Simulation summary

| Compound | Symmetry | Functional | Highest spin magnetic moment among all atomic sites [μB] |
|---|---|---|---|
| Sc3FeO | Pm-3m | HSE12 | 3.309 |